At the r2SCAN level, ordered Al₂CSe₀.₅S₀.₅ in I-4, #82 (calculated at 600 K) shows a lattice thermal conductivity within one 100 nm grain (a) of 9.5 W/(m K), a lattice thermal conductivity within one 100 nm grain (b) of 9.5 W/(m K) and a lattice thermal conductivity within one 100 nm grain (c) of 8.2 W/(m K).

According to r2SCAN, Ba₃CaPdO₆ in R-3c, #167 (calculated at 600 K) has a lattice thermal conductivity within one 100 nm grain (a) of 1.7 W/(m K), a lattice thermal conductivity within one 100 nm grain (b) of 1.7 W/(m K) and a lattice thermal conductivity within one 100 nm grain (c) of 3.0 W/(m K).

At the r²SCAN+rVV10 level, CuAlP₂Se₆ in R3, #146 (calculated at 600 K) shows a lattice thermal conductivity within one 100 nm grain (a) of 1.1 W/(m K), a lattice thermal conductivity within one 100 nm grain (b) of 1.1 W/(m K) and a lattice thermal conductivity within one 100 nm grain (c) of 0.29 W/(m K).

At the r2SCAN level, BaMg₂FeH₈ in P-3m1, #164 (calculated at 300 K) shows a lattice thermal conductivity within one 100 nm grain (a) of 4.8 W/(m K), a lattice thermal conductivity within one 100 nm grain (b) of 4.8 W/(m K) and a lattice thermal conductivity within one 100 nm grain (c) of 2.3 W/(m K).

At the r2SCAN level, BaCaSi in P4/nmm, #129 (calculated at 600 K) shows a lattice thermal conductivity within one 100 nm grain (a) of 1.2 W/(m K), a lattice thermal conductivity within one 100 nm grain (b) of 1.2 W/(m K) and a lattice thermal conductivity within one 100 nm grain (c) of 0.56 W/(m K).

According to r²SCAN+rVV10, Sr₂SbH in P4/nmm, #129 (calculated at 300 K) has a lattice thermal conductivity within one 100 nm grain (a) of 3.9 W/(m K), a lattice thermal conductivity within one 100 nm grain (b) of 3.9 W/(m K) and a lattice thermal conductivity within one 100 nm grain (c) of 2.4 W/(m K).

According to r2SCAN, BaTiTeO6 in P312 (at 300 K) has a lattice thermal conductivity within one 100 nm grain (a) of 4.5 W/(m K), a lattice thermal conductivity within one 100 nm grain (b) of 4.5 W/(m K) and a lattice thermal conductivity within one 100 nm grain (c) of 2.2 W/(m K).

At the r2SCAN level, iron(III) selenide in C2/m, #12 (calculated at 300 K) shows a lattice thermal conductivity within one 100 nm grain (a) of 0.69 W/(m K), a lattice thermal conductivity within one 100 nm grain (b) of 1.1 W/(m K) and a lattice thermal conductivity within one 100 nm grain (c) of 0.76 W/(m K).

At the r2SCAN level, lutetium arsenate in I4₁/amd, #141 (calculated at 300 K) shows a lattice thermal conductivity within one 100 nm grain (a) of 6.0 W/(m K), a lattice thermal conductivity within one 100 nm grain (b) of 6.0 W/(m K) and a lattice thermal conductivity within one 100 nm grain (c) of 7.3 W/(m K).

At the r²SCAN+U level, orthorhombic bismuth manganite (calculated at 300 K) shows a lattice thermal conductivity within one 100 nm grain (a) of 1.7 W/(m K), a lattice thermal conductivity within one 100 nm grain (b) of 2.4 W/(m K) and a lattice thermal conductivity within one 100 nm grain (c) of 1.4 W/(m K).

At the r²SCAN+rVV10 level, Na₂ZnBr₄ in Pnma, #62 (calculated at 300 K) shows a lattice thermal conductivity within one 100 nm grain (a) of 0.47 W/(m K), a lattice thermal conductivity within one 100 nm grain (b) of 0.60 W/(m K) and a lattice thermal conductivity within one 100 nm grain (c) of 0.83 W/(m K).

According to r2SCAN, SrCaZnAsP in Cmc21 (at 600 K) has a lattice thermal conductivity within one 100 nm grain (a) of 1.6 W/(m K), a lattice thermal conductivity within one 100 nm grain (b) of 0.85 W/(m K) and a lattice thermal conductivity within one 100 nm grain (c) of 1.0 W/(m K).

According to r²SCAN+rVV10, Cs₃Fe₂S₄ in Pnma, #62 (calculated at 300 K) has a lattice thermal conductivity within one 100 nm grain (a) of 0.44 W/(m K), a lattice thermal conductivity within one 100 nm grain (b) of 0.82 W/(m K) and a lattice thermal conductivity within one 100 nm grain (c) of 0.32 W/(m K).

At the r²SCAN+rVV10 level, Mn₃PtS₈ in R-3m, #166 (calculated at 300 K) shows a lattice thermal conductivity within one 100 nm grain (a) of 16 W/(m K), a lattice thermal conductivity within one 100 nm grain (b) of 16 W/(m K) and a lattice thermal conductivity within one 100 nm grain (c) of 1.2 W/(m K).

According to r²SCAN+rVV10, NiPt2Se6 in C2/m (at 300 K) has a lattice thermal conductivity within one 100 nm grain (a) of 1.0 W/(m K), a lattice thermal conductivity within one 100 nm grain (b) of 20 W/(m K) and a lattice thermal conductivity within one 100 nm grain (c) of 9.4 W/(m K).

At the r²SCAN+U level, MnVO3 in P-1 (at 600 K) shows a lattice thermal conductivity within one 100 nm grain (a) of 3.6 W/(m K), a lattice thermal conductivity within one 100 nm grain (b) of 3.5 W/(m K) and a lattice thermal conductivity within one 100 nm grain (c) of 3.1 W/(m K).

At the r2SCAN level, Ca₃Ta₂O₈ in Cmce, #64 (calculated at 300 K) shows a lattice thermal conductivity within one 100 nm grain (a) of 3.4 W/(m K), a lattice thermal conductivity within one 100 nm grain (b) of 2.4 W/(m K) and a lattice thermal conductivity within one 100 nm grain (c) of 2.9 W/(m K).

At the r²SCAN+rVV10 level, CaYCuTe₃ in P2₁/m, #11 (calculated at 300 K) shows a lattice thermal conductivity within one 100 nm grain (a) of 0.76 W/(m K), a lattice thermal conductivity within one 100 nm grain (b) of 1.5 W/(m K) and a lattice thermal conductivity within one 100 nm grain (c) of 0.70 W/(m K).

According to r²SCAN+rVV10, YPaS₄ in C2/m, #12 (calculated at 300 K) has a lattice thermal conductivity within one 100 nm grain (a) of 2.2 W/(m K), a lattice thermal conductivity within one 100 nm grain (b) of 7.4 W/(m K) and a lattice thermal conductivity within one 100 nm grain (c) of 5.1 W/(m K).

According to r²SCAN+U, CoSc₂TiO₆ in R3, #146 (calculated at 300 K) has a lattice thermal conductivity within one 100 nm grain (a) of 5.2 W/(m K), a lattice thermal conductivity within one 100 nm grain (b) of 5.2 W/(m K) and a lattice thermal conductivity within one 100 nm grain (c) of 5.1 W/(m K).

According to r2SCAN, CaCuP₂O₇ in P2₁/c, #14 (calculated at 600 K) has a lattice thermal conductivity within one 100 nm grain (a) of 1.3 W/(m K), a lattice thermal conductivity within one 100 nm grain (b) of 1.9 W/(m K) and a lattice thermal conductivity within one 100 nm grain (c) of 1.7 W/(m K).

At the r²SCAN+rVV10 level, Cs3Ca2MgCl9 in P-3m1 (at 300 K) shows a lattice thermal conductivity within one 100 nm grain (a) of 0.84 W/(m K), a lattice thermal conductivity within one 100 nm grain (b) of 0.84 W/(m K) and a lattice thermal conductivity within one 100 nm grain (c) of 0.81 W/(m K).

According to r2SCAN, Cu₂CdSnSeS₃ in Cm, #8 (calculated at 300 K) has a lattice thermal conductivity within one 100 nm grain (a) of 2.6 W/(m K), a lattice thermal conductivity within one 100 nm grain (b) of 2.4 W/(m K) and a lattice thermal conductivity within one 100 nm grain (c) of 2.1 W/(m K).

At the r2SCAN level, CsPt(SO₄)₂ in P-1, #2 (calculated at 300 K) shows a lattice thermal conductivity within one 100 nm grain (a) of 2.4 W/(m K), a lattice thermal conductivity within one 100 nm grain (b) of 0.55 W/(m K) and a lattice thermal conductivity within one 100 nm grain (c) of 0.87 W/(m K).

According to r²SCAN+rVV10, AlGeTe₃ in P-31m, #162 (calculated at 300 K) has a lattice thermal conductivity within one 100 nm grain (a) of 3.3 W/(m K), a lattice thermal conductivity within one 100 nm grain (b) of 3.3 W/(m K) and a lattice thermal conductivity within one 100 nm grain (c) of 0.51 W/(m K).

According to r²SCAN+rVV10, YBiOS₂ in P4/nmm, #129 (calculated at 300 K) has a lattice thermal conductivity within one 100 nm grain (a) of 5.4 W/(m K), a lattice thermal conductivity within one 100 nm grain (b) of 5.4 W/(m K) and a lattice thermal conductivity within one 100 nm grain (c) of 0.89 W/(m K).

According to r²SCAN+U, CeMn(AsO₄)₂ in I-4m2, #119 (calculated at 300 K) has a lattice thermal conductivity within one 100 nm grain (a) of 2.1 W/(m K), a lattice thermal conductivity within one 100 nm grain (b) of 2.1 W/(m K) and a lattice thermal conductivity within one 100 nm grain (c) of 2.3 W/(m K).

At the r²SCAN+rVV10 level, CdBe₄Te₅ in I-4m2, #119 (calculated at 600 K) shows a lattice thermal conductivity within one 100 nm grain (a) of 4.5 W/(m K), a lattice thermal conductivity within one 100 nm grain (b) of 4.5 W/(m K) and a lattice thermal conductivity within one 100 nm grain (c) of 1.1 W/(m K).

At the r2SCAN level, Hf₂FePtBi₂ in I-42d, #122 (calculated at 600 K) shows a lattice thermal conductivity within one 100 nm grain (a) of 2.5 W/(m K), a lattice thermal conductivity within one 100 nm grain (b) of 2.5 W/(m K) and a lattice thermal conductivity within one 100 nm grain (c) of 2.4 W/(m K).

According to r²SCAN+rVV10, RbTbS₂ in R-3m, #166 (calculated at 300 K) has a lattice thermal conductivity within one 100 nm grain (a) of 3.9 W/(m K), a lattice thermal conductivity within one 100 nm grain (b) of 3.9 W/(m K) and a lattice thermal conductivity within one 100 nm grain (c) of 1.9 W/(m K).

At the r2SCAN level, SrScIrO6 in P312 (at 600 K) shows a lattice thermal conductivity within one 100 nm grain (a) of 1.6 W/(m K), a lattice thermal conductivity within one 100 nm grain (b) of 1.6 W/(m K) and a lattice thermal conductivity within one 100 nm grain (c) of 1.1 W/(m K).

According to r2SCAN, AgTeO₄ in P2₁/c, #14 (calculated at 300 K) has a lattice thermal conductivity within one 100 nm grain (a) of 4.8 W/(m K), a lattice thermal conductivity within one 100 nm grain (b) of 7.9 W/(m K) and a lattice thermal conductivity within one 100 nm grain (c) of 11 W/(m K).